Simulation summary

* Ba3La4O9 [R3], Br substituting for O (site 3 of 3), 1 in 18: r2SCAN+D3(BJ)-ATM (remark: doubtful: it includes the strain energy of another functional's geometry) substitution energy 2.80 eV
* orthorhombic ordered Sc0.875In0.125N [Pmmm], neutral point defect In_Sc (site 1 of 4), 32-atom simulation cell: HISS calculated largest E_g near the Fermi energy 2.129 eV, calculated gap between the highest occupied and lowest unoccupied levels 2.129 eV
* M'-lutetium tantalate [P2/c], point defect Nb_Lu, 1/4 substitution: PBEsol (remark: doubtful: it relaxed to a cell whose proportions differ from the given one's by over 8%) substitution energy 5.04 eV
* monoclinic strontium vanadium oxide (SrV3O8) [C2/m], (100) surface plane, slab thickness = 4.3 Å: r2SCAN+rVV10 (remark: doubtful: it includes the strain energy of another functional's geometry) specific surface energy 1.68 J m-2